Calculated properties

When LaAlY2Ag4 (P4/nmm) (2 + 2 superlattice) is calculated with r2SCAN, the E_f is -0.27 eV per atom.
We ran MS-PBEl on Ba2Ag2In (Immm) (remark: doubtful: it includes the strain energy of another functional's geometry) and found that its E_f is -0.35 eV per atom.